| Crystal | Space group | System | measured | Functional | Theoretical band gap [eV] |
|---|---|---|---|---|---|
| SnZrMg4Si2N8 | P1, no. 1 | lattice fixed to that of Mg4SnGeSi2N8 | - | GGA-PBE | 2.57 |
| cubic SrTiO3 | Pm-3m | at 4.5 GPa | SrTiO3 (cubic perovskite, Pm-3m) at ambient pressure: band gap = 3.2 eV | GGA-PBEsol | 1.85 |
| Nb2LiCsO6 | P4/mmm, no. 123 | - | - | r2SCAN0 | 3.59 |
| Sn2ZrPb3O9 | Pmm2, no. 25 | biaxially strained by +1% in the (001) plane | - | mBJ | 2.75 |
| AlGa2Sb3 | Imm2, no. 44 | - | - | GGA-PBE | 0.20 |
| nickelphosphide (Ni3P) | - | - | band gap = 0 eV (a metal, no gap) | r2SCAN meta-GGA | 0.00 |
| Sn2Bi3Cu3 | P4mm, no. 99 | lattice fixed to that of Cu3In3Sn2 | - | GGA-PBE | 0.00 |
| Ge2Si3 | Cm | - | - | GGA-PBEsol | 0.41 |
| low quartz (SiO2) | - | -3% equibiaxial strain in (0001), other strain components zero | unstrained SiO2 (quartz, P3121): band gap = 9.0 eV (approximate) | MS2 | 6.49 |
| InP | R-3m, no. 166 | - | InP (F-43m): band gap = 1.3 eV (300 K) | HSE06@PBE | 1.15 |
| SnSb2Te4 | R-3m | -3.6% uniaxial strain along [11-20], other dimensions held | - | vdW-DF2 | 0.00 |
| TaVN2 | P4/mmm | at 2.5 GPa | - | PW91 | 0.00 |